compound; symmetry; theory; result
cubic ScHfRhPt; F-43m, no. 216; PBE; "ρ 12.18 g/cm3; decomposition energy (negative if stable) 68 meV per atom; atomization energy per atom 6.44 eV atom⁻¹; N(EF) 0.71 per eV per atom"
monoclinic Na2SiS3; Cc, no. 9; r2SCAN+rVV10; "ρ 2.03 g/cm3; decomposition energy (negative if stable) 69 meV per atom; atomization energy per atom 3.84 eV atom⁻¹"
cubic Rb2MnPdF6; Fm-3m, no. 225; r2SCAN+U; "ρ 4.78 g/cm3; decomposition energy (negative if stable) 39 meV per atom"
monoclinic Sr2MnOF5; C2/m, no. 12; r2SCAN+U; "ρ 4.42 g/cm3; decomposition energy (negative if stable) 48 meV per atom"